First-principles data

crystal; system; method; remark; result
polar orthorhombic ZrO2 with Ti substituting for 9.38% of the cations; zero stress, one Zr29Ti3O64 special quasirandom structure (SQS); DFT-r2SCAN; -; "orientationally averaged static dielectric constant, clamped cell 29.4; static dielectric constant along the long a axis at fixed strain 22.9; static relative permittivity εr along the b axis at constant strain 31.9; clamped static relative permittivity along the polar axis c 33.5"
polar orthorhombic Hf0.5Zr0.5O2 with Si substituting for 6.25% of the cations; (001) film, -2% biaxial strain, one Hf15Zr15Si2O64 SQS; DFT-PBEsol; not checked against measurements; "orientationally averaged static dielectric constant, clamped cell 26.2; low-frequency dielectric constant along the growth direction at constant strain 31.3; orientationally averaged ε∞ 5.25; static dielectric constant along the long a axis at fixed strain 19.8; static relative permittivity εr along the b axis at constant strain 27.4; clamped static relative permittivity along the polar axis c 31.3"
anatase TiO2 with 2 Al for Ti and 2 Cl for O in 8 formula units; lowest arrangement found, stress-free, space group P-1, the ideal anatase cell's axes a ≤ b, single domain at 0 K and fixed strain; DFT-PBEsol; the same calculation in r2SCAN+rVV10 missed its lab check; "mean static dielectric constant ε0 16.0; zero-frequency relative permittivity along a 20.6; static permittivity in the b direction 20.7; static dielectric tensor component εcc 6.82"
P42/nmc tetragonal Hf0.5Zr0.5O2, Ga on 6.25% of cation sites, compensating O vacancies on 1.56% of O sites; coherent with the (111) plane of the polar phase at +1% biaxial strain, in its own most stable orientation, one SQS supercell (Hf15Zr15Ga2O63); r2SCAN+rVV10; "this method missed its lab check; the tetragonal cell is distorted, and is tetragonal only on average"; "orientationally averaged static dielectric constant, clamped cell 35.7; static permittivity normal to the film at fixed strain, with its fourfold axis at about 55° to the film's normal 33.0; smallest principal component of the clamped static dielectric tensor 19.3; intermediate principal value of the clamped static dielectric tensor 41.2; largest principal static dielectric constant at fixed strain 46.8"
t-HfO2 (space group P42/nmc) co-doped with 12.5% Y and 6.25% Ti on cation sites plus 3.12% compensating V_O per O site; zero stress, one Hf26Y4Ti2O62 special quasirandom structure (SQS); DFT-r2SCAN; "the same calculation in r2SCAN+rVV10 missed its lab check; the tetragonal cell is distorted, and is tetragonal only on average"; "orientationally averaged static dielectric constant, clamped cell 30.0; smallest principal component of the clamped static dielectric tensor 26.5; intermediate principal value of the clamped static dielectric tensor 28.8; largest principal static dielectric constant at fixed strain 34.7"
Hf0.5Zr0.5O2:Al,W (12.5 and 6.25 cat%, respectively) in the monoclinic P21/c phase; zero stress, one Hf13Zr13Al4W2O64 special quasirandom structure (SQS); DFT-PBEsol; -; "orientationally averaged static dielectric constant, clamped cell 20.6; smallest principal component of the clamped static dielectric tensor 16.2; intermediate principal value of the clamped static dielectric tensor 20.9; largest principal static dielectric constant at fixed strain 24.7"
polar Pca2₁ ZrO2 containing Gd on 12.5% of cation sites together with compensating O-site vacancies on 3.12% of O sites; (111) film, 0% biaxial strain, one Zr28Gd4O62 SQS; r2SCAN+rVV10; "not checked against measurements; a more distorted form of the stress-free polar phase is lower"; "orientationally averaged static dielectric constant, clamped cell 26.8; low-frequency dielectric constant along the growth direction at constant strain 25.3; orientationally averaged ε∞ 4.88; static dielectric constant along the long a axis at fixed strain 20.9; static relative permittivity εr along the b axis at constant strain 26.4; clamped static relative permittivity along the polar axis c 33.2"
Cd-doped m-ZrO2 (P21/c), 6.25 cat% Cd, with 3.12% compensating O vacancies; zero stress, one Zr30Cd2O62 special quasirandom structure (SQS); DFT-PBEsol; -; "orientationally averaged static dielectric constant, clamped cell 20.2; smallest principal component of the clamped static dielectric tensor 17.3; intermediate principal value of the clamped static dielectric tensor 21.1; largest principal static dielectric constant at fixed strain 22.2"
Cr-doped m-Hf0.5Zr0.5O2 (P21/c), 6.25 cat% Cr, with 1.56% compensating O vacancies; zero stress, one Hf15Zr15Cr2O63 special quasirandom structure (SQS); r2SCAN+rVV10; -; "orientationally averaged static dielectric constant, clamped cell 18.2; smallest principal component of the clamped static dielectric tensor 15.3; intermediate principal value of the clamped static dielectric tensor 18.8; largest principal static dielectric constant at fixed strain 20.4"
monoclinic (P21/c) HfO2 with Zr on 25% of the cation sites; stress-free, one quasi-random Hf24Zr8O64 cell; DFT-HSE06; -; "orientationally averaged static dielectric constant, clamped cell 17.5; smallest principal component of the clamped static dielectric tensor 14.7; intermediate principal value of the clamped static dielectric tensor 18.0; largest principal static dielectric constant at fixed strain 19.8"
P42/nmc tetragonal Hf0.5Zr0.5O2, Ba on 9.38% of cation sites, compensating O vacancies on 4.69% of O sites; zero stress, one Zr15Hf14Ba3O61 special quasirandom structure (SQS); DFT-PBEsol; "the same calculation in r2SCAN+rVV10 missed its lab check; the tetragonal cell is distorted, and is tetragonal only on average"; "orientationally averaged static dielectric constant, clamped cell 32.0; smallest principal component of the clamped static dielectric tensor 27.6; intermediate principal value of the clamped static dielectric tensor 31.3; largest principal static dielectric constant at fixed strain 37.0"
monoclinic (P21/c) Hf0.5Zr0.5O2 with Sr on 3.12% of the cation sites and compensating vacancies on 1.56% of the O sites; clamped to the polar phase's (001) plane at +1% biaxial strain, in its own lowest orientation, one quasi-random Zr16Hf15SrO63 cell; r2SCAN+rVV10; not checked against measurements; "orientationally averaged static dielectric constant, clamped cell 19.3; clamped out-of-plane static dielectric constant with the long axis normal to the film and the 2-fold axis in-plane 16.1; orientationally averaged ε∞ 4.71; smallest principal component of the clamped static dielectric tensor 15.8; intermediate principal value of the clamped static dielectric tensor 20.9; largest principal static dielectric constant at fixed strain 21.2"
anatase TiO2 with 4 Sc for Ti and 4 Ta for Ti in 8 formula units; lowest arrangement found, stress-free, space group P2/c, the ideal anatase cell's axes a ≤ b, single domain at 0 K and fixed strain; DFT-PBEsol; the same calculation in r2SCAN+rVV10 missed its lab check; "mean static dielectric constant ε0 15.6; zero-frequency relative permittivity along a 16.4; static permittivity in the b direction 16.4; static dielectric tensor component εcc 14.2"
polar orthorhombic Hf0.5Zr0.5O2 with Te substituting for 3.12% of the cations; zero stress, one Zr16Hf15TeO64 special quasirandom structure (SQS); DFT-r2SCAN; -; "orientationally averaged static dielectric constant, clamped cell 24.4; static dielectric constant along the long a axis at fixed strain 21.9; static relative permittivity εr along the b axis at constant strain 26.5; clamped static relative permittivity along the polar axis c 24.8"
polar Pca2₁ ZrO2 containing Ga on 6.25% of cation sites together with compensating O-site vacancies on 1.56% of O sites; (001) film, +3% biaxial strain, one Zr30Ga2O63 SQS; DFT-PBEsol; "not checked against measurements; the polar phase is strongly distorted"; "orientationally averaged static dielectric constant, clamped cell 32.5; low-frequency dielectric constant along the growth direction at constant strain 35.9; orientationally averaged ε∞ 5.41; static dielectric constant along the long a axis at fixed strain 23.4; static relative permittivity εr along the b axis at constant strain 38.3; clamped static relative permittivity along the polar axis c 35.9"
polar orthorhombic (Pca21) ZrO2 with Sm on 12.5% of the cation sites and compensating vacancies on 3.12% of the O sites; stress-free, one quasi-random Zr28Sm4O62 cell; DFT-HSE06; a more distorted form of the stress-free polar phase is lower; "orientationally averaged static dielectric constant, clamped cell 26.4; static dielectric constant along the long a axis at fixed strain 20.8; static relative permittivity εr along the b axis at constant strain 26.5; clamped static relative permittivity along the polar axis c 31.8"
Ca-doped m-Hf0.5Zr0.5O2 (P21/c), 6.25 cat% Ca, with 3.12% compensating O vacancies; coherent with the (001) plane of the polar phase at 0% biaxial strain, in its own most stable orientation, one SQS supercell (Hf15Zr15Ca2O62); DFT (LDA); not checked against measurements; "orientationally averaged static dielectric constant, clamped cell 17.8; clamped out-of-plane static dielectric constant with the long axis normal to the film and the 2-fold axis in-plane 15.1; orientationally averaged ε∞ 5.02; smallest principal component of the clamped static dielectric tensor 14.9; intermediate principal value of the clamped static dielectric tensor 19.0; largest principal static dielectric constant at fixed strain 19.5"
polar Pca2₁ Hf0.5Zr0.5O2 containing Yb on 18.8% of cation sites together with compensating O-site vacancies on 4.69% of O sites; zero stress, one Hf13Zr13Yb6O61 special quasirandom structure (SQS); DFT-HSE06; the polar phase is strongly distorted; "orientationally averaged static dielectric constant, clamped cell 23.7; static dielectric constant along the long a axis at fixed strain 20.6; static relative permittivity εr along the b axis at constant strain 23.8; clamped static relative permittivity along the polar axis c 26.7"
perovskite-type SrTiO3 in which barium replaces 3 of the strontium atoms in 4 formula units; lowest arrangement found, (001) film clamped to the lattice of LaNiO3, space group P4mm, pseudocubic axes a ≤ b, single domain at 0 K and fixed strain; DFT (LDA); "the same calculation in r2SCAN+rVV10 missed its lab check; for one orientation of the dopants; the cell is polar, so this may be a frozen ferroelectric's response; omits the quantum motion that keeps real SrTiO3 non-polar"; "mean static dielectric constant ε0 34.8; zero-frequency dielectric constant for E ⊥ film plane 19.1; zero-frequency relative permittivity along a 42.7; static permittivity in the b direction 42.7; static dielectric tensor component εcc 19.1"
Al,F-codoped t-HfO2 (P42/nmc) with 12.5% Al on the cation sublattice and 6.25% F on the anion sublattice; zero stress, one Hf28Al4O60F4 special quasirandom structure (SQS); DFT-PBEsol; "the same calculation in r2SCAN+rVV10 missed its lab check; the tetragonal cell is distorted, and is tetragonal only on average; the cell is held, and may deform if free; functionals disagree widely"; "orientationally averaged static dielectric constant, clamped cell 49.5; smallest principal component of the clamped static dielectric tensor 19.0; intermediate principal value of the clamped static dielectric tensor 43.1; largest principal static dielectric constant at fixed strain 86.5"
polar Pca2₁ ZrO2 containing Lu on 12.5% of cation sites together with compensating O-site vacancies on 3.12% of O sites; zero stress, one Zr28Lu4O62 special quasirandom structure (SQS); DFT-PBEsol; -; "orientationally averaged static dielectric constant, clamped cell 29.8; static dielectric constant along the long a axis at fixed strain 23.2; static relative permittivity εr along the b axis at constant strain 28.3; clamped static relative permittivity along the polar axis c 37.9"
polar orthorhombic (Pca21) ZrO2 with La on 6.25% of the cation sites and compensating vacancies on 1.56% of the O sites, with the dopants filling adjacent cation planes in turn, normal to the polar phase's b axis; stress-free, Zr30La2O63 cell; DFT-PBEsol; -; "orientationally averaged static dielectric constant, clamped cell 28.6; static dielectric constant along the long a axis at fixed strain 23.9; static relative permittivity εr along the b axis at constant strain 30.3; clamped static relative permittivity along the polar axis c 31.6"
Hf0.5Zr0.5O2:N in the monoclinic P21/c phase, N on 3.12% of the anion sublattice, compensating V_O on 1.56% of sites; coherent with the (001) plane of the polar phase at +2% biaxial strain, in its own most stable orientation, one SQS supercell (Hf16Zr16O61N2); DFT-PBEsol; not checked against measurements; "orientationally averaged static dielectric constant, clamped cell 19.3; clamped out-of-plane static permittivity, with the long and twofold axes both in the film plane 21.5; orientationally averaged ε∞ 5.20; smallest principal component of the clamped static dielectric tensor 16.7; intermediate principal value of the clamped static dielectric tensor 19.8; largest principal static dielectric constant at fixed strain 21.5"
t-HfO2 (space group P42/nmc) with 3.12% Si on cation sites and 3.12% uncompensated V_O per O site; zero stress, one Hf31SiO62 special quasirandom structure (SQS); DFT (LDA); "the same calculation in r2SCAN+rVV10 missed its lab check; the cell is held, and may deform if free; functionals disagree widely"; "orientationally averaged static dielectric constant, clamped cell 40.9; smallest principal component of the clamped static dielectric tensor 21.6; intermediate principal value of the clamped static dielectric tensor 49.3; largest principal static dielectric constant at fixed strain 51.8"
t-ZrO2 (space group P42/nmc) co-doped with 6.25% La and 3.12% Si on cation sites plus 1.56% compensating V_O per O site; zero stress, one Zr29La2SiO63 special quasirandom structure (SQS); DFT-HSE06; the same calculation in r2SCAN+rVV10 missed its lab check; "orientationally averaged static dielectric constant, clamped cell 38.8; smallest principal component of the clamped static dielectric tensor 21.7; intermediate principal value of the clamped static dielectric tensor 45.8; largest principal static dielectric constant at fixed strain 48.9"
polar orthorhombic ZrO2 with Ce substituting for 6.25% of the cations; (001) film, +3% biaxial strain, one Zr30Ce2O64 SQS; DFT (LDA); not checked against measurements; "orientationally averaged static dielectric constant, clamped cell 29.5; low-frequency dielectric constant along the growth direction at constant strain 30.2; orientationally averaged ε∞ 5.67; static dielectric constant along the long a axis at fixed strain 24.3; static relative permittivity εr along the b axis at constant strain 34.1; clamped static relative permittivity along the polar axis c 30.2"
tetragonal (P42/nmc) ZrO2 with Sb on 18.8% of the cation sites and compensating vacancies on 4.69% of the O sites; stress-free, one quasi-random Zr26Sb6O61 cell; DFT (LDA); "the same calculation in r2SCAN+rVV10 missed its lab check; the tetragonal cell is distorted, and is tetragonal only on average"; "orientationally averaged static dielectric constant, clamped cell 35.3; smallest principal component of the clamped static dielectric tensor 26.3; intermediate principal value of the clamped static dielectric tensor 36.3; largest principal static dielectric constant at fixed strain 43.3"
Cd-doped m-Hf0.5Zr0.5O2 (P21/c), 9.38 cat% Cd, with 4.69% compensating O vacancies; zero stress, one Zr15Hf14Cd3O61 special quasirandom structure (SQS); DFT-r2SCAN; -; "orientationally averaged static dielectric constant, clamped cell 19.1; smallest principal component of the clamped static dielectric tensor 16.8; intermediate principal value of the clamped static dielectric tensor 19.7; largest principal static dielectric constant at fixed strain 20.9"
Sn-doped rutile TiO2 (1 Sn replacing Ti in 8 formula units); (110)-oriented film under 0% biaxial strain, space group C2/m, axes of the ideal rutile cell with a ≤ b, single domain, 0 K, constant strain; DFT (LDA); "the same calculation in r2SCAN+rVV10 missed its lab check; undoped rutile TiO2 comes out much too soft"; "mean static dielectric constant ε0 343; zero-frequency dielectric constant for E ⊥ film plane 188; zero-frequency relative permittivity along a 417; static permittivity in the b direction 417; static dielectric tensor component εcc 195"
Mg-doped m-ZrO2 (P21/c), 3.12 cat% Mg, with 1.56% compensating O vacancies; coherent with the (111) plane of the polar phase at 0% biaxial strain, in its own most stable orientation, one SQS supercell (Zr31MgO63); r2SCAN+rVV10; "not checked against measurements; the monoclinic phase is strongly distorted"; "orientationally averaged static dielectric constant, clamped cell 28.2; low-frequency clamped dielectric constant normal to the film, long axis at about 55° and twofold axis at about 55° to the normal, normal within its acute angle 24.9; orientationally averaged ε∞ 4.81; smallest principal component of the clamped static dielectric tensor 17.5; intermediate principal value of the clamped static dielectric tensor 25.5; largest principal static dielectric constant at fixed strain 41.7"
P42/nmc tetragonal ZrO2, Sr on 9.38% of cation sites, compensating O vacancies on 4.69% of O sites; zero stress, one Zr29Sr3O61 special quasirandom structure (SQS); DFT (LDA); "the same calculation in r2SCAN+rVV10 missed its lab check; the tetragonal cell is distorted, and is tetragonal only on average; the cell is held, and may deform if free; nearer to cubic than to tetragonal"; "orientationally averaged static dielectric constant, clamped cell 29.1; smallest principal component of the clamped static dielectric tensor 26.1; intermediate principal value of the clamped static dielectric tensor 27.4; largest principal static dielectric constant at fixed strain 33.8"
Sr-doped m-ZrO2 (P21/c), 3.12 cat% Sr, with 1.56% compensating O vacancies; coherent with the (111) plane of the polar phase at +1% biaxial strain, in its own most stable orientation, one SQS supercell (Zr31SrO63); r2SCAN+rVV10; not checked against measurements; "orientationally averaged static dielectric constant, clamped cell 21.5; static εzz at fixed strain, z along the film normal, the long axis at about 55° and the twofold axis at about 55° to z, and z within the obtuse angle 23.1; orientationally averaged ε∞ 5.00; smallest principal component of the clamped static dielectric tensor 19.4; intermediate principal value of the clamped static dielectric tensor 21.6; largest principal static dielectric constant at fixed strain 23.4"